First-principles data

Crystal	Case	Functional	Remark	n-type Schottky barrier with polarisation pointing away from the interface [eV]	n-type Schottky barrier with polarisation pointing towards the interface [eV]	φ_Bp at the interface where P points from the electrode into the film [eV]	p-type SBH (polarization into the interface) [eV]
a shorted capacitor of wurtzite Al0.75Y0.25N (0001) between B-ended ZrB2(0001) electrodes	8 cation planes thick, ordered alloy with zigzag chains of the rarer cation, AlB2-type ZrB2 strained to fit the film, abrupt single-domain model	HSE06 band edges on the r²SCAN+rVV10 line-up	this method missed its lab check; the electrode is strained by up to 5.6%	1.11	2.15	2.93	1.88
shorted FeCAP made of (001)-oriented Pca21 Hf0.5Zr0.5O2 and (111)-oriented, nitrogen-terminated TiN electrodes	8 cation planes thick, ordered alloy, rock-salt TiN strained to fit the film, abrupt single-domain model, polarization counted from cubic fluorite, with 1/2 O added and 1/2 H added for each outermost cation at its top interface, polarized toward the top interface	TASK on r²SCAN+rVV10 geometries	the same calculation in HSE06 missed its lab check; an electrode reconstructed	2.52	2.81	2.82	2.53
orthorhombic (Pca2_1) Hf0.5Zr0.5O2(001) ferroelectric capacitor with W(110) electrodes at zero bias	8 cation planes thick, ordered alloy, bcc W strained to the film, abrupt single-domain model, polarization referenced to cubic fluorite, at the top interface all outermost cations replaced by V and 1/2 O added per outermost cation, P pointing away from the top interface	PBEsol with a finer k-mesh on r²SCAN+rVV10 geometries	the same calculation in HSE06 missed its lab check; sensitive to spin	1.74	1.74	2.34	2.34
Rh(111)/Pca2_1-Hf0.5Zr0.5O2(111)/Rh(111) junction in short circuit	6 cation planes thick, ordered alloy, fcc Rh strained to fit the film, abrupt single-domain model, polarization counted from cubic fluorite, with 1/2 F added for each outermost cation at its top interface, polarized away from the top interface	r²SCAN+rVV10	the same calculation in HSE06 missed its lab check	2.10	2.19	2.51	2.42